CuHg2InSe4(010) (space group Cm), 8.4 Å thin film by HSE06 → E_vac − E_CBM 4.23 eV
Cs4IrS4 (space group C2/m) by SevenNet-0 (machine-learned potential) (remark: not the ground state; doubtful: it relaxed to a cell whose proportions differ from the given one's by over 8%) → E_f -0.83 eV per atom
AlIn3Ge4O14 (space group R-3m) by TM → electron effective mass m* 0.21 m_e
AuAsO3(100) (space group C2/m), 7.3 Å thin film by HISS+SOC → E_vac − E_CBM 5.03 eV
Mn2IrSi(110) (space group F-43m), 4.1 Å thin film by r2SCAN → work function Φ 4.13 eV
Ba2VN3 (space group Cmcm), C_N defect (6-fold site), 1 in every 18 substituted by r2SCAN → substitution energy 3.15 eV
CaAg2In2 (space group Fmmm), Na_Ca defect, 1 in every 6 substituted by SOGGA11 → density of states N(E) averaged over approximately E_F ± 0.4 eV 0.435 states/eV per atom
CsCl-type TmAu by PBEsol+SOC → magnetic moment 0.59 μB/atom
WMo3Se4Te4 (space group Pmm2), Fe_Mo defect (site 3 of 3), 1 in every 6 substituted by r²SCAN+rVV10 → substitution energy 2.19 eV
Cu2GeSeTe2 (space group Imm2) by HSE06 → density of states N(E) averaged over approximately E_F ± 0.2 eV 0.105 states/eV per atom
TiRh3 (space group Pm-3m), Ge substituting for Ti, 1 in 8 by r2SCAN → a 3.819 Å, mean dopant–neighbour distance over the 12 closest atoms 2.698 Å, change in cell volume per atom -0.105 %
Sr2Au (space group I4/mcm), V_Au× defect, supercell size: 24 atoms by r²SCAN+D4 → density of states N(E) averaged over approximately E_F ± 0.4 eV 0.768 states/eV per atom